Calculated properties

We ran PBE on LiVS₂ [C2/m] and found that its N(E) within ~0.4 eV of EF is 0.561 states/eV per atom and its largest on-site spin moment is 1.325 Bohr magnetons.

When beta-SiC (biaxially strained by +2.25% in the (110) plane, cell otherwise fixed) is calculated with PBE, the static k value is 10.5. In experiments on unstrained SiC (cubic, F-43m), the static permittivity is 9.72 (298 K, infrared).

When TiGe [P6₃/mmc] is calculated with PET-MAD-S 1.6 (machine-learned potential), the B0 is 77 GPa.

When Ta₂W [Fmmm] (under uniaxial strain of +1.5% in the [100] direction) is calculated with PBEsol, the N(E) within ~0.2 eV of EF is 0.911 states/eV per atom, the avg. Fermi velocity vF is 5.653 10⁵ m/s, the strain energy per atom is 2.636 meV atom⁻¹ and the uniaxial stress σ (positive in tension) is 3.291 GPa.